SiO2 film on the Si(111) substrate, Si atom (bonded to 3 O at 1.60 to 1.64 Å and 1 Si at 2.38 Å; 1.3 Å from the defect's centre; 2.2 Å into the amorphous SiO2 from the interface) at an O vacancy (charge 0; 2.2 Å into the amorphous SiO2 from the interface) in a stack | r²SCAN ΔSCF on HSE06 geometries (remark: atoms' shifts narrowly missed their lab check; one small model of the interface; the frozen core made Si's shifts 12% too large in test molecules) | core-level Si 2p binding-energy shift (relative to the same atom without the defect): -0.70 eV
diamond cubic Si in Fd-3m, germanium–vacancy pair, charge +2, atom: Si with 3 Si at 2.35 to 2.38 Å and 1 Ge at 2.41 Å, 2.4 Å from the defect | PBEsol ΔSCF on r²SCAN geometries (remark: such values missed their lab check; one k-point can split like atoms by about 0.3 eV; the frozen core may make Si's shifts 10 to 20% too large; less sure, as charge may have moved towards the hole) | core-level Si 2p binding-energy shift (relative to the perfect crystal): 0.47 eV